HSE06 on r2SCAN geometries run on amorphous form of InGaZnO4, O atom (bonded to 1 Ga and 3 Zn; to 1 Ga and 2 Zn without the defect; 3.44 Å from the defect) at interstitial H (charge -1; as a hydroxyl; nearest metals Zn at 2.4 Å, Zn at 2.5 Å, Zn at 2.6 Å, In at 2.6 Å and Ga at 2.8 Å) (remark: such values missed their lab check; a learned potential made the glass; it may ionize in a larger cell; metals trap two of the electrons, and in HSE06 such forms are almost never as stable as charge +1) finished: quadrupole coupling C_Q of ¹⁷O = -3.93 MHz